Simulation summary

Cs₂ZrBi₂ (Ibam, No. 72) by r2SCAN+rVV10 → energy offset between the first and second valence bands 0.69 eV
Sr4Bi2Sb (I-42d) by r2SCAN+rVV10 → imaginary dielectric function ε2 (interband only) at 0.5 eV 37, imaginary dielectric function ε2 (interband only) at 0.75 eV 7.2, imaginary dielectric function ε2 (interband only) at 1 eV 6.8, imaginary dielectric function ε2 (interband only) at 1.25 eV 4.4, imaginary dielectric function ε2 (interband only) at 1.5 eV 1.6, imaginary dielectric function ε2 (interband only) at 2 eV 0.31
LiAg₂ZnCl₆ (P1, No. 1) by r²SCAN → color coordinate L* 39, redness (a*) 5, colour coordinate b* 14, colour coordinate C* (CIELAB) 15
V₄NiAuC₂ (P6̄m2, No. 187) by r²SCAN → V 3d PDOS at EF (states/eV/V atom) 0.97, Ni 3d PDOS at EF (states/eV/Ni atom) 0.60, Au 5d PDOS at EF (states/eV/Au atom) 0.11, C 2p PDOS at EF (states/eV/C atom) 0.035
Y4PtTeSe2 (P2/m) by r2SCAN+rVV10 → modulus of rigidity 36.7 GPa, elastic modulus 93.7 GPa, negative ratio of transverse to axial strain 0.28, volumetric mass density 6.82 g/cc, bulk modulus B 69.8 GPa, Ranganathan–Ostoja-Starzewski anisotropy index 1.2
SrPd₄Sn₁₂ (Im3̄, No. 204) by r²SCAN → total DOS at the Fermi energy calculated with SOC 0.44 per eV per atom
CsPuTe₂ (R3̄m, No. 166) by r2SCAN+rVV10 shifted to the HSE06 gap → ordinary-ray index of refraction at a wavelength of 589 nm 2.96, refractive index along the c axis at 589 nm 2.40
LaRh₄Sn₆ (I4̄2m, No. 121) by r²SCAN → average partial charge on lanthanum by Bader partitioning 1.55 e, average partial charge on rhodium by Bader partitioning -0.88 e, average partial charge on tin by Bader partitioning 0.33 e
La₆Ge₂Te₃Se (C2/m, No. 12) by r2SCAN+rVV10 → Ge 4p orbital occupancy per atom 3.0, EF-referenced center of mass of the occupied Ge 4p partial DOS -1.38 eV, Te 5s orbital occupancy per atom 1.6, EF-referenced center of mass of the occupied Te 5s partial DOS -11.84 eV, Te 5p orbital occupancy per atom 4.4, EF-referenced center of mass of the occupied Te 5p partial DOS -3.56 eV
C11H7Cl3N2O (P-1) by r2SCAN+rVV10 → formation energy -0.1 eV per atom
Sr₂AgZn (Fm3̄m, No. 225) by r²SCAN → volume-specific absorption cross-section σ_abs/V of a small sphere in H₂O (400–700 nm) 35 μm²/μm³, volume-specific absorption cross-section σ_abs/V of a small sphere in H₂O (700–1350 nm) 8.7 μm²/μm³
K₂Fe(CO₃)₂ (C2/m, No. 12) by r2SCAN+U → total magnetic moment per atom 0.0 Bohr magnetons per atom